Within r²SCAN+rVV10, C10H14N8O2 in No. 2 is found to have a nearest neighbours (H–O) of 0.98 Å, a nearest neighbours (H–N) of 1.01 Å, a nearest neighbours (C–H) of 1.08 Å and a nearest neighbours (C–N) of 1.31 Å.
Pd5AgGa3 in P63/mcm was studied in DFT (r2SCAN), where its nearest neighbours (Pd–Ga) equals 2.46 Å, its nearest neighbours (Pd–Ag) equals 2.76 Å and its nearest neighbours (Pd–Pd) equals 2.76 Å.
Within r²SCAN+rVV10, CaIn6Bi2 in C2/m is found to have a nearest neighbours (In–In) of 2.92 Å, a nearest neighbours (In–Bi) of 3.07 Å and a nearest neighbours (Ca–In) of 3.20 Å.
Within DFT (r2SCAN), Na2MnInS4 in No. 10 is found to have a nearest neighbours (Mn–S) of 2.45 Å, a nearest neighbours (In–S) of 2.59 Å and a nearest neighbours (Na–S) of 2.81 Å.
Within DFT (r2SCAN), BaGa4 in No. 139 is found to have a nearest neighbours (Ga–Ga) of 2.61 Å and a nearest neighbours (Ba–Ga) of 3.49 Å.
TlTa(PO4)2 in No. 164 was studied in DFT (r2SCAN), where its nearest neighbours (P–O) equals 1.48 Å, its nearest neighbours (Ta–O) equals 1.95 Å and its nearest neighbours (Tl–O) equals 3.13 Å.
Within DFT (r2SCAN), Ca3Au4Al2 in C2/m is found to have a nearest neighbours (Au–Al) of 2.56 Å and a nearest neighbours (Ca–Au) of 3.00 Å.
Within r²SCAN+U+rVV10, Ra2NiBr6 in No. 14 is found to have a nearest neighbours (Ni–Br) of 2.55 Å and a nearest neighbours (Ra–Br) of 3.36 Å.
TlVCl3 in P63/mmc was studied in r²SCAN+U+rVV10, where its nearest neighbours (V–Cl) equals 2.47 Å and its nearest neighbours (Tl–Cl) equals 3.44 Å.
Within r²SCAN+rVV10, C13H18N2OS in No. 9 is found to have a nearest neighbours (H–N) of 1.03 Å, a nearest neighbours (C–H) of 1.08 Å, a nearest neighbours (C–N) of 1.35 Å, a nearest neighbours (C–O) of 1.36 Å, a nearest neighbours (C–C) of 1.38 Å and a nearest neighbours (C–S) of 1.70 Å.
Within DFT (r2SCAN), CaYCu2Ge2 in No. 164 is found to have a nearest neighbours (Cu–Ge) of 2.39 Å, a nearest neighbours (Y–Ge) of 3.07 Å and a nearest neighbours (Ca–Cu) of 3.18 Å.
LaCuAuGa2 in No. 44 was studied in DFT (r2SCAN), where its nearest neighbours (Cu–Ga) equals 2.38 Å, its nearest neighbours (Cu–Au) equals 2.58 Å and its nearest neighbours (La–Ga) equals 3.30 Å.
BaCa3S4 in No. 194 was studied in r²SCAN+rVV10, where its nearest neighbours (Ca–S) equals 2.86 Å and its nearest neighbours (Ba–S) equals 3.11 Å.
Within DFT (r2SCAN), Hg2SnF8 in C2/m is found to have a nearest neighbours (Sn–F) of 1.96 Å and a nearest neighbours (Hg–F) of 2.22 Å.
Within DFT (r2SCAN), Sc5Co2PdIn2 in No. 127 is found to have a nearest neighbours (Sc–Co) of 2.51 Å, a nearest neighbours (Sc–Pd) of 2.84 Å and a nearest neighbours (Co–In) of 2.98 Å.
Sc2OsZn in No. 123 was studied in DFT (r2SCAN), where its nearest neighbours (Sc–Os) equals 2.77 Å and its nearest neighbours (Sc–Zn) equals 2.91 Å.